Calculated properties

- Cd3SSeTe(10-10) slab [P6_3mc], 7.5-Å-thick slab: HSE06 mean distance to the nearest neighbour 2.586 Å, distance between the film's outermost nuclei 5.799 Å, shortest distance between two atoms 2.430 Å
- Ta3TiC2Sn2 [P3m1], (11-20) surface, 6.4 Å film: r2SCAN mean distance to the nearest neighbour 2.299 Å, distance between the film's outermost nuclei 5.413 Å, shortest distance between two atoms 2.050 Å
- UO2F2 [R-3m], sheet, 1 layer: r2SCAN+D3(BJ) mean distance to the nearest neighbour 2.021 Å, height between the outermost atoms 3.495 Å, lattice constant a 4.211 Å
- HfZrS3Te [Pm], sheet, 1 layer: HSE06+D3 mean distance to the nearest neighbour 2.586 Å, height between the outermost atoms 3.461 Å, lattice constant a 3.730 Å, lattice constant b 12.86 Å
- Sn3CuO4 [Amm2], isolated sheet, 2-layer: r2SCAN+rVV10 mean distance to the nearest neighbour 2.050 Å, height between the outermost atoms 7.235 Å, mean spacing of the layers 4.804 Å
- Sr5Mg [P-62m], (10-10) surface, 6.1 Å film: r2SCAN mean distance to the nearest neighbour 3.927 Å, distance between the film's outermost nuclei 4.212 Å, shortest distance between two atoms 3.861 Å
- In2CoNiSb2 [R3m], (11-20) surface, 4.3 Å film: r2SCAN mean distance to the nearest neighbour 2.572 Å, distance between the film's outermost nuclei 2.457 Å, shortest distance between two atoms 2.520 Å
- AlB2 (aluminum diboride) [P6/mmm], (11-20) surface plane, 6.0-Å-thick slab: r2SCAN mean distance to the nearest neighbour 1.900 Å, distance between the film's outermost nuclei 4.875 Å, shortest distance between two atoms 1.657 Å